Computed values

trirutile LiFe<sub>2</sub>F<sub>6</sub> (No. 136)
functional: r2SCAN
shear elastic modulus: 40 GPa
modulus of elasticity: 104 GPa

Ba<sub>4</sub>Bi<sub>2</sub>O (No. 107)
functional: r2SCAN
shear elastic modulus: 19.5 GPa
modulus of elasticity: 49 GPa

YCdSn (No. 194)
functional: r2SCAN
shear elastic modulus: 35 GPa
modulus of elasticity: 89 GPa

Li<sub>3</sub>AuS<sub>2</sub> (No. 72)
functional: r2SCAN
shear elastic modulus: 21.9 GPa
modulus of elasticity: 56 GPa

NaYSe<sub>2</sub> (No. 166)
functional: r2SCAN
shear elastic modulus: 28 GPa
modulus of elasticity: 69 GPa

V<sub>12</sub>S<sub>7</sub> (No. 174)
functional: PBE
shear elastic modulus: 92.8 GPa
modulus of elasticity: 239 GPa

NbRe<sub>2</sub>B (No. 63)
functional: r2SCAN
shear elastic modulus: 184 GPa
modulus of elasticity: 464 GPa

Pd<sub>5</sub>In<sub>6</sub> (No. 123)
functional: PBE
shear elastic modulus: 29 GPa
modulus of elasticity: 79 GPa